First-principles data

orthorhombic BeKO₄P [Pna2₁, orthorhombic]; r²SCAN; G 40 GPa; Young's modulus (Y) 98 GPa
NaCl-type BiLa; r²SCAN; mean atomic volume 37.0 Å³/atom
rhombohedral B₂CrO₆Sc [R-3, rhombohedral]; HSE; E_form -2.81 eV atom⁻¹
α-FeO₄S; r2SCAN+U; net magnetization 0.00 μ_B/atom